At the rev-vdW-DF2 level, ordered ZrNBr$_{0.5}$I$_{0.5}$ (Pmm2) shows a density of 5.032 g/cm³, a mean distance to the nearest neighbour of 2.386 Å, a lattice constant a of 3.681 Å, a lattice constant b of 4.116 Å, a lattice constant c of 9.088 Å and a mean distance from the Zr site to its 4 nearest neighbours of 2.153 Å.

According to DFT (PBEsol), SrLaAgSe3 (C2/m) (+1.5% biaxial strain in the (010) plane, other dimensions held) has an energy relative to the unstrained cell of 3.796 meV/atom and a mean in-plane stress, positive in tension of 1.479 GPa.

According to DFT (PBEsol), NbMoRuCo (F$\bar{4}$3m) has a density of 10.31 g/cm³, a mean distance to the nearest neighbour of 2.633 Å, a lattice constant a of 6.080 Å and a mean distance from the Co site to its 8 nearest neighbours of 2.633 Å.

According to SevenNet-0 (machine-learned potential), BaSrScRuO$_{6}$ (F$\bar{4}$3m) (remark: not the ground state) has a lowest optical phonon at the zone centre (negative if imaginary) of -60.88 cm⁻¹.

At the MACE-MPA-0 (machine-learned potential) level, Mg$_{6}$NAsBi$_{2}$ (Fm$\bar{3}$m) (remark: without LO-TO splitting) shows a highest zone-center phonon frequency of 335 cm-1.

At the hybrid DFT (HSE06) level, Rb$_{2}$Al$_{2}$BiAsH$_{2}$ (Pm) shows a volume of 26 Å³/atom.

At the DFT (PBEsol) level, Zr$_{2}$Pd$_{2}$InP (I$\bar{4}$2d) ((100)-plane biaxial strain: +1.5%) shows an onset of strong absorption (10 per μm) of 1.190 eV, a reflectance at 589 nm of 52.34 %, a refractive index at 589 nm of 4.730, an extinction coefficient at 589 nm of 2.620, a refractive index at 193 nm of 1.836 and an extinction coefficient at 193 nm of 2.668.

According to r2SCAN+SOC, CsInCuSe$_{2}$ (Cmme) has a volume of 31 Å³/atom.

At the MACE-MPA-0 (machine-learned potential) level, ordered NiIr$_{2}$Ga$_{0.5}$Al$_{0.5}$ (P4/mmm) shows a formation energy of -0.3 eV/atom.

At the rev-vdW-DF2 level, ordered TiS$_{0.8}$Se$_{1.2}$ (Cm) (Cm ordering, 47% unlike pairs) shows a formation energy of -1.3 eV/atom.

At the mBJ level, BeAl$_{2}$SiN$_{4}$ (I$\bar{4}$2m) (remark: doubtful) shows a hole mass (harmonic mean over directions) of 0.794 m_e.

At the vdW-DF-cx level, SrNiCu4 (P-6m2) (on the lattice of SrPdCu4) shows a density of states within about 0.2 eV of the Fermi level of 0.348 states/eV per atom.

At the r2SCAN0 level, CsNa2As (Fm-3m) shows a calculated band gap of 2.3 eV.

At the PET-OMat-S (machine-learned potential) level, Pt$_{8}$Cu (I4/mmm) shows a bulk modulus of 229 GPa.

According to optB88-vdW, PtIr2Si2 (P-3m1) has a density of states within about 0.2 eV of the Fermi level of 0.546 states/eV per atom.

At the DFT (r2SCAN) level, TiMo$_{4}$In (F$\bar{4}$3m) (lattice fixed to that of TiFe$_{4}$In) shows a bulk modulus of 429 GPa.